Computed values

LAK on r²SCAN geometries run on glassy InGaZnO₄, Zn atom (bonded to 4 O; 3.38 Å from the defect) at interstitial H (charge -1; as a hydroxyl; nearest metals In at 2.5 Å, In at 2.5 Å, In at 2.6 Å, Zn at 2.9 Å and Ga at 3.1 Å) (remark: such values missed their lab check; a learned potential made the glass; metals trap two of the electrons, and in HSE06 such forms are almost never as stable as charge +1; includes a lasting rearrangement of the glass) finished: ⁶⁷Zn quadrupolar coupling constant C_Q = 15.9 MHz